Simulation summary

formula & symmetry & theory & CBM effective mass [m₀] \\
\hline
ordered In$_{0.5}$Al$_{1.5}$BN$_{3}$ & P3m1, no. 156 & PBEsol & 0.48 \\